{"formula": "As2BrIZn4", "sg": "I-4", "xc": "r2SCAN", "remark": "without LO-TO splitting", "highest phonon wavenumber at q = 0 (without LO–TO splitting) [cm-1]": 297}
{"formula": "PdRhTi4", "sg": "P4/mmm", "case": "-2% biaxial strain in the (001) plane", "xc": "r2SCAN", "remark": "without LO-TO splitting", "highest phonon wavenumber at q = 0 (without LO–TO splitting) [cm-1]": 331}
{"formula": "YSc2In3Te4S2", "sg": "C2", "xc": "r2SCAN+SOC", "average electron effective mass [m_0]": 1.08}
{"formula": "Al2In3NSb4", "sg": "Imm2", "xc": "rMS-RPBEl", "remark": "doubtful: it includes the strain energy of another functional's geometry", "heat of formation [eV atom⁻¹]": -0.1}